First-principles data

formula  case  method  remark  I$_{IR}$ per cell (E ⊥ surface) [km/mol]
(101) surface of α-cristobalite SiO$_{2}$ with 4.9 Q³ silanols/nm²  band of the bend of OH bonded to Hf and Si (one mode per cell) at the reacting site after the step Hf-O-H* + ZnEt2 → Hf-O-ZnEt* + C2H6 (earlier: HfCl4 binds at O-H and loses Cl as HCl, then H2O replaces the grafted group's Cl with OH, releasing HCl (three times)), cell covering 1.6 square nanometres  PBEsol  not checked against measurements; another conformer than in r2SCAN+rVV10; the product may have lower forms  2.7